Computed values

* SrTiO3–CaTiO3 perovskite superlattice with (110) orientation, 1/1 cation-layer stacking, stress-free: HSE06 on r²SCAN+rVV10 geometries (remark: not checked against measurements) energy measured from the phase-separated perovskites 0.5 SrTiO3 + 0.5 CaTiO3 39.3 meV per formula unit
* perovskite SrTiO3 with 4 Sr replaced by Ca in a supercell of 8 formula units, disorder modeled by one quasirandom supercell at zero stress: HSE06 on r²SCAN+rVV10 geometries (remark: not checked against measurements; the perovskite cell's tilts and polarity may come from its cation order) energy measured from the phase-separated perovskites 0.5 SrTiO3 + 0.5 CaTiO3 48.6 meV per formula unit